Calculated properties

When ZnSe (F-43m) is measured, the density is 5.27 g/cm³ (Irtran 4).
Q: What does DFT-r2SCAN give for ZnSe in R3m?
A: The ρ_calc is 5.271 g cm⁻³, the average nearest-neighbor distance ⟨dNN⟩ is 2.453 Å, the length of lattice vector a is 4.004 Å, the lattice constant c is 58.96 Å and the mean distance d_avg of the 4 nearest atoms from the Zn site is 2.454 Å.

Q: What does DFT-r2SCAN give for NbTiSiGe3 in C2?
A: The ρ_calc is 6.872 g cm⁻³, the average nearest-neighbor distance ⟨dNN⟩ is 2.602 Å, the length of lattice vector a is 4.961 Å, the unit-cell parameter b is 8.605 Å, the lattice constant c is 5.031 Å and the lattice parameter β (conventional cell) is 119.5 °.

Task: estimate the DFT-r2SCAN result for SrAl2Zn2Ga2 in R-3m.
Answer: ρ_calc 4.950 g cm⁻³, average nearest-neighbor distance ⟨dNN⟩ 2.715 Å, length of lattice vector a 4.409 Å, lattice constant c 24.61 Å and mean distance d_avg of the 10 nearest atoms from the Al site 2.796 Å

Q: What does DFT-r2SCAN give for YLuB2 in P-1?
A: The ρ_calc is 6.758 g cm⁻³, the average nearest-neighbor distance ⟨dNN⟩ is 2.141 Å, the length of lattice vector a is 4.721 Å, the unit-cell parameter b is 4.727 Å, the lattice constant c is 6.554 Å and the mean nearest-neighbour (NN) distance of yttrium for a coordination number of 6 is 2.678 Å.

Q: What does DFT-r2SCAN give for HfGa2Al in I4/mmm?
A: The ρ_calc is 8.569 g cm⁻³, the average nearest-neighbor distance ⟨dNN⟩ is 2.754 Å, the length of lattice vector a is 3.895 Å, the lattice constant c is 8.811 Å and the mean distance d_avg of the 12 nearest atoms from the Hf site is 2.878 Å.

Task: estimate the DFT-r2SCAN result for Be5S4Te in I-4m2.
Answer: ρ_calc 3.137 g cm⁻³, average nearest-neighbor distance ⟨dNN⟩ 2.158 Å, length of lattice vector a 3.568 Å, lattice constant c 25.02 Å and mean distance d_avg of the 4 nearest atoms from the Be site 2.182 Å

Q: What does DFT-r2SCAN give for B2Al3N3P2 in R3m?
A: The ρ_calc is 3.010 g cm⁻³, the average nearest-neighbor distance ⟨dNN⟩ is 1.834 Å, the length of lattice vector a is 3.138 Å, the lattice constant c is 40.08 Å and the mean first-shell distance ⟨R⟩ for the B site is 1.803 Å.

Q: What does DFT-r2SCAN give for Nb2WSi6 in C222?
A: The ρ_calc is 7.030 g cm⁻³, the average nearest-neighbor distance ⟨dNN⟩ is 2.550 Å, the length of lattice vector a is 4.720 Å, the unit-cell parameter b is 8.249 Å, the lattice constant c is 6.530 Å and the mean distance d_avg of the 10 nearest atoms from the Nb site is 2.681 Å.